Computed values

| Formula | Space group | System | Theory | Remark | Result |
|---|---|---|---|---|---|
| La2YAlO6 | R-3 | Ca substituting for Y, 1 in 4 | AM05 | doubtful | net spin moment of the cell 0.009 μB; largest spin moment on one atom 0.001 μB |
| VPd2NiGe2 | P-4m2 | neutral V vacancy, 24-atom cell, from the pure elements | PET-OMat-S (machine-learned potential) | - | formation energy 0.0 eV |
| GaAl₃Sb₄ | I-42m | Bi substituting for Sb, 1 in 20 | DFT (r2SCAN) | - | substitution energy 0.5 eV |
| lithium metastannate(100) surface | Cmc2₁ | 15.1 Å film | r2SCAN+rVV10 | doubtful: it includes the strain energy of another functional's geometry | surface energy 0.8 J/m² |
| BaSrAgBi(110) surface | F-43m | 5.7 Å film | hybrid DFT (HSE06) | - | electron affinity 2.5 eV |
| Na3SmBr6 | R-3 | - | SevenNet-0 (machine-learned potential) | - | elastic constant C44 8.18 GPa; Poisson's ratio (Hill average) 0.313 |
| Ti₃Cu₄ | I4/mmm | Sc substituting for Ti (10-fold site), 1 in 15 | BEEF-vdW | - | density of states within about 0.4 eV of the Fermi level 0.589 states/eV per atom; spin polarisation near the Fermi level 2.69 %; net spin moment of the cell 1.326 μB; largest spin moment on one atom 0.261 μB |
| copper iron diselenide | P-42m | neutral Cu vacancy (6-fold site), 32-atom cell, from the pure elements | DFT (r2SCAN) | - | formation energy 0.8 eV |
| SnSeO₅ | C2/c | - | DFT (r2SCAN) | - | onset of strong absorption (10 per μm) 4.120 eV; reflectance at 589 nm 9.867 %; refractive index at 589 nm 1.916; extinction coefficient at 589 nm 0.000; refractive index at 193 nm 2.024; extinction coefficient at 193 nm 0.574 |
| Ta₂Nb₄As₃P₃ | Imm2 | neutral Ta vacancy (next to 2 As and 4 P), 48-atom cell, from the pure elements | r2SCAN+SOC | doubtful: it includes the strain energy of another functional's geometry | formation energy 3.9 eV |
| V3Mo5N8 | P-3m1 | neutral Mo vacancy (site 3 of 3), 32-atom cell | DFT (PBEsol) | - | density of states within about 0.4 eV of the Fermi level 0.460 states/eV per atom |
| SrPtSb | P-6m2 | - | DFT (LDA) | doubtful | density of states within about 0.4 eV of the Fermi level 0.482 states/eV per atom |
| TiCu₅ | F-43m | vanadium substituting for Ti, 1 in 4 | DFT (r2SCAN) | doubtful | net spin moment of the cell 1.68 μB |
| Ga₂Se₂Te | I4₁md | - | PET-MAD-S 1.6 (machine-learned potential) | - | formation energy -0.6 eV per atom |
| Sc3CrS6 | R-3 | - | PBEsol+SOC | - | calculated widest gap near the Fermi level 0.726 eV; calculated gap between filled and empty levels 0.726 eV |
| Pt4S3Se5 | - | neutral S vacancy (site 2 of 3) in a sheet, 36-atom cell, from the pure elements | DFT (PBEsol) | - | formation energy 2.2 eV |
| Fe₅Pt₄Ni₇ | Pmmm | Al substituting for Fe (site 2 of 3), 10% Al | DFT (r2SCAN) | - | density of states within about 0.4 eV of the Fermi level 0.615 states/eV per atom; spin polarisation near the Fermi level -59.31 %; net spin moment of the cell 42.29 μB; largest spin moment on one atom 3.364 μB |
| Au₁₂CuIn₃ | Amm2 | neutral N interstitial, 32-atom cell | DFT (PBEsol) | - | density of states within about 0.4 eV of the Fermi level 0.304 states/eV per atom |
| MoPt | P4/mmm | (101) surface, 11.3 Å film | MACE-MPA-0 (machine-learned potential) | - | surface energy 1.9 J/m² |
| CrRu2 | Pnma | (100) surface, 5.1 Å film | DFT (r2SCAN) | - | calculated band gap 0.0 eV |
| MgSc₂Zn | P4mm | Ga substituting for Zn, 1 in 8 | DFT (r2SCAN) | - | substitution energy -0.5 eV |
| Mg₂IrInO₆ | R3 | neutral Ir self-interstitial, 40-atom cell | TASK | not the ground state | net spin moment of the cell 3 μB; largest spin moment on one atom 0.745 μB |
| D022 tantalum trialuminide | - | La substituting for Ta, 1 in 9 | WC | doubtful: it includes the strain energy of another functional's geometry | substitution energy 1.8 eV |
| RbNaLiAsCl₆ | R3 | - | LAK | doubtful: it includes the strain energy of another functional's geometry | formation energy -1.6 eV per atom |
| ZrRhGa | P-62m | Sc substituting for Zr, 5.56% Sc | AM05 | doubtful: the cells may differ in a second way, such as a distortion that only some of them made, so their differences needn't come from the stated change | density of states within about 0.4 eV of the Fermi level 0.562 states/eV per atom |
| Ga₆P₅Sb | Cm | - | DFT (r2SCAN) | doubtful | mean electron effective mass 0.27 electron masses |
| MoRh₃Zn₂ | P4/mmm | - | DFT (PBEsol) | - | density of states within about 0.2 eV of the Fermi level 0.611 states/eV per atom |
| Bi₂S₃O₁₂ | C2/c | As substituting for Bi, 1 in 4 | DD-r2SCANH | - | calculated widest gap near the Fermi level 7.612 eV; calculated gap between filled and empty levels 7.612 eV |
| SrBiO₂Cl | P2₁/m | - | DFT (PBEsol) | - | transverse speed of sound in a polycrystal 1.751 km/s; elastic Debye temperature 210.1 K |
| Ba₂MgB₂S₆ | C2/m | neutral B vacancy, 33-atom cell, from the pure elements | AM05 | doubtful: it includes the strain energy of another functional's geometry | formation energy 3.0 eV |
| KInH(11-20) surface | R-3m | 10.2 Å film | DFT (PBEsol) | - | distance between the film's outermost nuclei 7.901 Å; shortest distance between two atoms 1.915 Å |
| V13Pd3 | Amm2 | neutral V vacancy (site 4 of 7), 32-atom cell, V-rich | DFT (r2SCAN) | - | formation energy 3.0 eV |